First-principles data

Q: What does r²SCAN on HSE06 geometries give for a tantalum atom occupying a zirconium lattice site neighboring a lanthanum atom occupying a zirconium lattice site (Ta_{Zr}–La_{Zr}) in monoclinic zirconia (P2₁/c, #14) (charge -1, spin 1/2, about C1 symmetry, nucleus: Zr with 7 O at 2.05 to 2.27 Å, 3.41 Å from the atom with the most spin) (remark: hardly checked against measurements for such a metal; the isotropic part lacks core polarization; in a test radical the isotropic part was over 25% off the all-electron value)?
A: The axial hyperfine parameter b of ⁹¹Zr (defined by A∥ = a + 2b) is 0.55 MHz.

Q: What does DFT-HSE06 give for a tantalum atom occupying a hafnium lattice site neighboring a scandium atom occupying a hafnium lattice site (Ta_{Hf}–Sc_{Hf}) in ordered Hf₀.₅Zr₀.₅O₂ (Pc, #7) (polar orthorhombic phase, Hf and Zr in alternate (001) planes, charge -1, spin 1/2, about C1 symmetry, nucleus: Zr with 7 O at 2.04 to 2.26 Å, 3.44 Å from the atom with the most spin) (remark: hardly checked against measurements for such a metal; the isotropic part lacks core polarization)?
A: The axial hyperfine parameter b of ⁹¹Zr (defined by A∥ = a + 2b) is -0.46 MHz.